| Formula | Symmetry | System | Theory | Calculated direct band gap [eV] | lab value |
|---|---|---|---|---|---|
| CdSnO2 | No. 99 | under 0.5 GPa | PBEsol+D3 | 0.998 | - |
| TiO2 (titania) | No. 152 | under uniaxial strain of +1.5% in the [0001] direction | revPBE | 3.433 | unstrained TiO2 (anatase, I41/amd): smallest direct gap = 3.5 eV |